Simulation summary

* α-cristobalite SiO2(101) with 4.9 single silanols per nm², reaction Mg-O-H* + TiCl4 → Mg-O-TiCl3* + HCl (next cycle's ligand exchange; following O-H* + MgCp2 → O-Mg(C5H5)* + CpH and then O-Mg(C5H5)* + H2O → O-Mg(OH)* + CpH; the grafted Mg is bonded to two O and one OH of the surface), 1.63 nm² cell: rev-vdW-DF2//r2SCAN+rVV10 (remark: r2SCAN+rVV10 missed its lab check on barriers; the reference surface relaxed to a lower form; the starting fragment isn't quite the equation's) TS energy relative to isolated reactants -0.46 eV, activation barrier for the reverse reaction, starting from the adsorbed products 0.28 eV